Task: estimate the rev-vdW-DF2 result for MoOCl₃(a) → MoCl₃(a) + O(a) on the Mo(110) surface with a preadsorbed boron density of 23.2 atoms/nm² (periodic surface cell of 1.12 square nanometres) (remark: the barrier may be too high, as the path starts above the reactants' lowest state).
Answer: breaking Mo-O bond distance at the TS 3.08 Å, abs(ν_imag) at the TS, rigid slab 30 1/cm, net adsorbate charge at the transition state from Bader analysis -1.22 e and zero-point energy contribution to the forward activation barrier -0.03 eV